First-principles data

With r²SCAN, we obtain for BaNi5P2 (Immm) a formation energy from the elements of -0.51 eV/atom.

With r²SCAN, we obtain for Ca3La2Si4 (Pnma) a formation energy from the elements of -0.73 eV/atom.

With r2SCAN+rVV10, we obtain for Ba3MnAs3 (Cmce) a formation energy from the elements of -1.18 eV/atom.

With r2SCAN+rVV10, we obtain for PtIn10Se10 (Pbam) a formation energy from the elements of -0.62 eV/atom.

With r2SCAN+U+rVV10, we obtain for Ti3OCl7 (Cm) a formation energy from the elements of -2.06 eV/atom.

With r2SCAN+rVV10, we obtain for NaTl5Cl6 (C2/m) a formation energy from the elements of -1.33 eV/atom.

Calculations on PbSc2(SeO3)4 (P1) with r²SCAN yield a formation energy from the elements of -1.73 eV/atom.

With r²SCAN, we obtain for Tl2Ag2ZrS4 (C2/m) a formation energy from the elements of -0.79 eV/atom.

With r²SCAN, we obtain for LiScSnF6 (P312) a formation energy from the elements of -3.35 eV/atom.

Calculations on Sr3Ce2ZrP6 (C2/m) with r2SCAN+rVV10 yield a formation energy from the elements of -1.48 eV/atom.

Calculations on CsAmI6 (R-3m) with r2SCAN+rVV10 yield a formation energy from the elements of -1.00 eV/atom.

With r2SCAN+rVV10, we obtain for AsI (C2/m) a formation energy from the elements of -0.09 eV/atom.

With r²SCAN, we obtain for Y3Zn3In2 (Cmcm) a formation energy from the elements of -0.50 eV/atom.

With r²SCAN, we obtain for Ca3Ag2Ga4 (C2/m) a formation energy from the elements of -0.49 eV/atom.

With r²SCAN, we obtain for LaAu6Al (P4/mmm) a formation energy from the elements of -0.47 eV/atom.

With r²SCAN, we obtain for La12Ni6Al (Im-3) a formation energy from the elements of -0.25 eV/atom.

With r2SCAN+rVV10, we obtain for PdV2Te6 (C2/m) a formation energy from the elements of -0.32 eV/atom.

With r²SCAN, we obtain for NiCu (Pmmn) a formation energy from the elements of 0.06 eV/atom.

Calculations on FeCo2Ir (Fm-3m) with r²SCAN yield a formation energy from the elements of -0.06 eV/atom.

Calculations on NdYCu2O4 (P-3m1) with r²SCAN yield a formation energy from the elements of -2.50 eV/atom.

Calculations on Ba2Ag5Ga4 (Fmmm) with r²SCAN yield a formation energy from the elements of -0.25 eV/atom.

With r2SCAN+U, we obtain for Sr6CuRu2O12 (C2/m) a formation energy from the elements of -2.41 eV/atom.

With r²SCAN, we obtain for BaPt2Zn3 (P6/mmm) a formation energy from the elements of -0.60 eV/atom.

With r²SCAN, we obtain for Y6RhSe5 (C2/m) a formation energy from the elements of -1.85 eV/atom.

With r²SCAN, we obtain for ZnPuO4 (Pnc2) a formation energy from the elements of -2.28 eV/atom.

Calculations on Mg2Ag7 (Cmcm) with r²SCAN yield a formation energy from the elements of -0.10 eV/atom.

Calculations on K2EuIrO6 (Fm-3m) with r²SCAN yield a formation energy from the elements of -1.70 eV/atom.

Calculations on CeAs2P3 (P21/m) with r²SCAN yield a formation energy from the elements of -0.61 eV/atom.

Calculations on AcPdSb (P63/mmc) with r2SCAN+rVV10 yield a formation energy from the elements of -1.25 eV/atom.

With r²SCAN, we obtain for Y3Ni8Zn (R3m) a formation energy from the elements of -0.35 eV/atom.

With r²SCAN, we obtain for Tl2RhF6 (P-3m1) a formation energy from the elements of -1.93 eV/atom.

With r²SCAN, we obtain for CrMnRuSb (F-43m) a formation energy from the elements of -0.10 eV/atom.